DFT results

At the r²SCAN level, BaY2ZnS5 (space group I4/mcm) shows an ab-plane hole mass of 0.84 m0 and a c-axis hole effective mass of 0.76 m0.

At the r²SCAN level, Na3Li(CO3)2 (space group C2/m) shows a hole mass along the b-axis of 1.7 m0 and a mh at 5° to [100] of 3.5 m0.